Al(C2H5)Br2 adsorbed on Al-terminated D023-ZrAl3(110) | rev-vdW-DF2 | shortest Al–Zr bond length between adsorbate and surface 2.92 Å | nearest-neighbour distance from adsorbate Al to surface Al 2.94 Å | shortest Br–Al bond length between adsorbate and surface 2.47 Å | longest Al-Br bond length in the adsorbate 2.68 Å | length of the Al–C bond in the adsorbed state 1.99 Å | d(C–C) in the adsorbate 1.53 Å